DFT results

## atomic H adsorbed on Al/Ni-terminated NiAl(110) precovered with 8.5 CO per nm², 0.94 nm² cell
rev-vdW-DF2 results
shortest H–Ni bond length between adsorbate and surface: 1.62 Å
shortest H–Al bond length between adsorbate and surface: 1.93 Å